1. TSA adsorbed on bare AlN(10-10), coverage 1.08 per nm², reacted: split into Si3NH7 (on N) and 2 × H (on Al), 2 Si-H bonds opened: RPBE-D3//r2SCAN+rVV10 (remark: not checked against measurements; other products may be lower) reactive adsorption energy from the gas (negative if exothermic) -4.87 eV
2. COOH* → CO2* + H* on the Al-terminated Ni2Al3(10-11) surface: r2SCAN+rVV10//rev-vdW-DF2 (remark: the same calculation in rev-vdW-DF2 missed its lab check) activation barrier from the adsorbed reactant 1.03 eV
3. B1 MgO, boron-aluminum pair (B(Mg)–Al(Mg)), charge +1, spin 1/2, about Cs symmetry, nucleus: O with 1 Al at 1.91 Å and 4 Mg at 1.99 to 2.17 Å, 2.76 Å from the atom with the most spin, mean of 2 alike: PBEsol on HSE06 geometries isotropic ¹⁷O hyperfine coupling a -48.0 MHz, axial ¹⁷O hyperfine coupling b (A∥ = a + 2b) -3.86 MHz, net spin on the atom (in its Voronoi cell) 0.039 electrons
4. thermal ALD of HfN on Hf/N-terminated HfN(100) from HfCpCl3, then NH3, then H2, doses: 10 Pa for 2 s then 100 Pa for 10 s then 100 Pa for 10 s, with 5 s purges: a mean-field microkinetic model on RPBE//rev-vdW-DF2 (worse than guessing on published processes) (remark: this model missed its lab check; the model lacks some of a nitride's states, so a lack of growth may be false; growth from the precursor alone may be false; the model has no sink for the precursor's carbon, so any that stays limits growth; no growth of HfN; that may be false, as this functional puts deposition too far uphill) net Hf growth per cycle (100 °C) 0.00 atoms/nm², net N growth per cycle (100 °C) 0.00 atoms/nm², net Hf growth per cycle (200 °C) 0.00 atoms/nm², net N growth per cycle (200 °C) 0.00 atoms/nm², net Hf growth per cycle (400 °C) 0.069 atoms/nm², net N growth per cycle (400 °C) 0.085 atoms/nm²
5. clean platinum (111) surface, ordered monolayer of the amine C18H39N (R-NH2 → RNH2*, R = octadecyl), packing density 4.28 molecules/nm², 2 per supercell: BEEF-vdW on rev-vdW-DF2 geometries (remark: not checked against measurements) reaction energy per molecule (from the uncoated surface and the gas, negative if favourable) -1.78 eV, work function of the uncoated surface 5.92 eV
6. clean niobium (110) surface, ordered monolayer of the carboxylic acid C5H10O2 (R-COOH → RCOO* + ½ H2, R = butyl), packing density 3.72 molecules/nm², 2 per supercell: optB88-vdW on rev-vdW-DF2 geometries (remark: not checked against measurements; noisy by about 0.05 eV) work function of the uncoated surface 4.70 eV
7. non-crystalline Ga-Zn oxide of metal composition Ga:Zn = 5:1, Ga atom (neighbours O at 1.87, 1.87, 1.91 and 1.97 Å; nearest metal Ga at 2.69 Å; 4.82 Å from the defect) at an O vacancy holding one H (charge 0; as H on metal; the missing O was bonded to 3 Ga; nearest metals Ga at 1.5 Å, Ga at 2.9 Å, Ga at 3.1 Å, Ga at 3.2 Å and Ga at 3.3 Å): LAK on r2SCAN geometries (remark: a learned potential made the glass; this form is never the stable one in HSE06) net s spin on the atom (in its PAW sphere) 0.032 electrons, net p spin on the atom (in its PAW sphere) 0.041 electrons, net d spin on the atom (in its PAW sphere) 0.021 electrons
8. non-crystalline Ga2O3, Ga atom (neighbours O at 1.81, 1.84 and 1.87 Å; H at 1.60 Å; nearest metal Ga at 3.04 Å; 1.6 Å from the defect) at an O vacancy holding two H (charge +2; as one H on metal and a hydroxyl; the missing O was bonded to 3 Ga; nearest metals Ga at 1.8 Å, Ga at 1.9 Å, Ga at 2.3 Å, Ga at 3.0 Å and Ga at 3.7 Å): HSE06 ΔSCF on r2SCAN geometries (remark: not checked against measurements; a learned potential made the glass; without the cell's charged background, about 0.2 eV higher per unit of positive charge) core-level Ga 2p binding-energy shift (relative to its element's mean in the defect-free film) 0.49 eV
9. polar o-Hf0.5Zr0.5O2 with 12.5% of the cations replaced by Ti, epitaxially strained to the (001) plane of the polar phase at +2% biaxial strain, in its own lowest-energy orientation, single Hf14Zr14Ti4O64 SQS: r2SCAN+rVV10 (remark: not checked against measurements) energy relative to the polar Pca21 film -13.3 meV per formula unit
10. H at the Σ9 (221)[1-10] symmetric tilt grain boundary in fcc Ir, interstitial, 2.25 solute atoms per nm²: r²SCAN shortest H-Ir distance 1.72 Å, Bader charge of the H solute -0.05 e, expansion normal to the boundary, relative to the clean one 0.05 Å
11. gas-phase dissociation SbH(tBu)2 → SbH(tBu) + tBu: PBE0-D3(BJ)//ωB97X-D3(BJ) (remark: not checked against measurements) bond dissociation energy at 0 K 1.90 eV
12. diffusive transport of hafnium along the Cu(111)/TiN(111) coincidence interface (TiN terminated by N), commensurate 4:3 interface supercell, rotated 30°, TiN strained -2.4%/-2.4%: PBEsol (remark: the same calculation in r2SCAN missed its lab check; an idealized interface) activation energy including any defect formation (along [-101]) 3.97 eV, activation energy including any defect formation (along [1-21]) 3.97 eV